Task: estimate the r2SCAN+U result for Sn<sub>2</sub>CoBa<sub>3</sub>O<sub>9</sub> (P-3m1).
Answer: cobalt electric field gradient (V<sub>zz</sub>) 0.22 ×10²¹ V/m², asymmetry parameter of the electric field gradient at Co 0.66, unsigned quadrupole coupling constant (QCC) of Co 2.28 MHz, position of the highest-frequency peak in the cobalt NQR spectrum 0.466 MHz, tin electric field gradient (V<sub>zz</sub>) -0.50 ×10²¹ V/m² and asymmetry parameter of the electric field gradient at Sn 0.78